Within r²SCAN+rVV10, B3 beryllium selenide is found to have a mean atomic volume of 17.1 Å^3/atom.
HgGaI4 in P-1, #2 was studied in LDA, where its mean atomic volume equals 34.4 Å^3/atom.
Within PBEsol+SOC, VSnO4 in Cmmm, #65 is found to have a largest on-site spin moment of 0.998 μ_B and a magnitude of the largest atomic orbital magnetic moment of 0.031 μ_B.
Within HSE06, Cs2TlCl3 in Immm, #71 is found to have a bulk modulus of 14 GPa.